Simulation summary

* cubic BAs (F-43m), substitutional Sc solute on the B site at a coherent (111) twin boundary, a rotation twin, charge 0, relative to its site in the bulk: HSE06 on r2SCAN geometries (VASP) (remark: not checked against measurements; a lower structure may be missing) site energy (1.1 Å from the fault's middle towards the anion face, in hexagonal stacking) 0.076 eV, site energy (1.7 Å from the fault's middle towards the cation face, in cubic stacking) -0.133 eV
* acetic acid adsorbed on fluorinated rutile GeO2(110), with 5.6 terminal F and 5.6 bridging F per nm², coverage 0.93 per nm², reacted: split into C2H4OF (with F from the surface, unbound) and O (on Ge), 1 C-O bond opened: RPBE-D3//r2SCAN+rVV10 (remark: not checked against measurements; depends on the slab's thickness; other products may be lower) reactive adsorption energy from the gas (negative if exothermic) -0.57 eV
* amorphous multicomponent oxide with In, Ga and Zn cations in a mole ratio of 2:1:3, H on metal at an O vacancy holding one H (charge +1): r²SCAN (remark: such values missed their lab check, which had only other elements; a learned potential made the glass; some sites include a lasting rearrangement of the glass) size of the quadrupole coupling C_Q of ²H (mean over 21 sites) 0.051 MHz, size of the quadrupole coupling C_Q of ²H (lowest of 21 sites) 0.033 MHz, size of the quadrupole coupling C_Q of ²H (highest of 21 sites) 0.087 MHz, scatter (1σ) of the size of the quadrupole coupling C_Q of ²H (over 21 sites) 0.014 MHz, size of the quadrupole coupling C_Q of ²H (mean over the 3 sites where it's bonded to 1 Ga and 1 Zn) 0.068 MHz, size of the quadrupole coupling C_Q of ²H (mean over the 6 sites where it's bonded to 2 In) 0.044 MHz
* one Cl atom on free-standing graphene with a divacancy whose 4 rim atoms each carry one H, at the transition state for passing through: r2SCAN+rVV10 distance from the sheet's mid-plane 0.28 Å, Bader charge of Cl -0.17 e, magnetic moment in the PAW sphere of Cl 0.04 μB, shortest distance from the guest Cl to the sheet's C 1.76 Å, largest displacement of an atom of the sheet 1.22 Å, deformation energy of the sheet 3.60 eV
* tetragonal Nb4N3 (I4/mmm), palladium substituting for niobium (Pd(Nb)), the lowest of the inequivalent sites, rich limits set by the pure elements or spontaneous vacancies, ignoring other compounds: RPBE on r2SCAN geometries (remark: not checked against measurements) solution energy (Nb-rich, Pd from bulk Pd) 2.30 eV, solution energy (N-rich, Pd from bulk Pd) 0.93 eV
* AlF3, F primary knock-on atom (PKA), α-AlF3 structure, bonded to 2 Al, 176-atom cell at 0 K, kicked along [0.86 0.14 -1 0.32], 29° from pointing at a bonded neighbour, on a line that passes 0.9 Å from the Al atom 1.6 Å ahead: r2SCAN molecular dynamics farthest excursion of the struck atom (after a recoil of 29.7 eV) 4.66 Å
* a-Al2O3 (7.2 OH/nm²), C atom (bonded to 2 H, N and C; one of 4 alike) of intact adsorbed Zr(NEtMe)4, coverage 0.45 per nm²: HSE06 ΔSCF on r2SCAN+rVV10 geometries (remark: not checked against measurements; one small patch, and a learned potential made the glass; the surface is metastable, as it has a lower form; at best metastable, as a reacted form is lower; a bond of the surface opens) core-level C 1s binding-energy shift (relative to C bonded to 2 H, N and C in gaseous Zr(NEtMe)4) -0.04 eV
* a regular Si-O bond near the interface of SiO2 on the polar faces of GaN, 1.4 Å into the amorphous SiO2 from interface 2, the N face, (000-1), of GaN against SiO2, total charge 0, reaction: Si-O + H2 → Si-H + H-O: HISS + transition-state theory with a kT/h prefactor (remark: one path at one site in one model; the bonds that change differ from those named; may include a change elsewhere in the stack; not checked against measurements) log10 of the zero-point-corrected forward rate per second (at 125 °C) -29.4, log10 of the zero-point-corrected forward rate per second (at 400 °C) -11.9, log10 of the zero-point-corrected reverse rate per second (at 125 °C) -6.1, log10 of the zero-point-corrected reverse rate per second (at 400 °C) 1.9